HSE06+D3(BJ) run on As8Te3 in C2/m (remark: doubtful: the average over energy may be far from the value at the Fermi level itself, and can even change the other way) finished: DOS within ~0.4 eV of EF = 0.135 states/eV per atom
r²SCAN+D3(BJ) run on Ti5Al in Cmmm finished: DOS within ~0.4 eV of EF = 1.149 states/eV per atom
PBEsol run on B4Rh3Sc in P6_3/m, neutral scandium-site vacancy, simulation box of 32 atoms finished: DOS within ~0.4 eV of EF = 0.279 states/eV per atom
vdW-DF3-opt2 run on Au9Bi2In3Sb in R3 finished: DOS within ~0.4 eV of EF = 0.346 states/eV per atom
PBEsol run on Ba2NiSi3 in P-62m, antimony-for-silicon substitution (site 1 of 2), 1-in-18 replacement finished: DOS within ~0.4 eV of EF = 0.381 states/eV per atom
OFR2 run on Si3Y5 in P6_3/mcm, cadmium-for-silicon substitution, 1-in-18 replacement finished: DOS within ~0.4 eV of EF = 0.667 states/eV per atom
HSE06 run on ZrPd2Si2 in Cmc21, neutral Pd-on-Si antisite (5-fold site), 30-atom cell finished: DOS within ~0.4 eV of EF = 0.356 states/eV per atom
r2SCAN run on ZrIrCo in Imma finished: DOS within ~0.4 eV of EF = 1.104 states/eV per atom
r2SCAN run on Al5Sr2Zn3 in P-4m2, neutral zinc antisite on the aluminum site (site 2 of 4), simulation box of 30 atoms (remark: doubtful) finished: DOS within ~0.4 eV of EF = 0.342 states/eV per atom
r2SCAN run on GeHfMo in Pnma finished: DOS within ~0.4 eV of EF = 0.417 states/eV per atom
PBEsol run on Pd2Se3 in R-3c, neutral Pd vacancy, 30-atom cell finished: DOS within ~0.4 eV of EF = 0.522 states/eV per atom
HSE06 run on Ni in Fm-3m, W substituting for Ni, 12.5% W finished: DOS within ~0.4 eV of EF = 0.618 states/eV per atom, spin polarisation near the Fermi level = -25.70 %, total spin moment per cell = 2.022 μB, maximum atom-resolved spin moment = 1.141 μB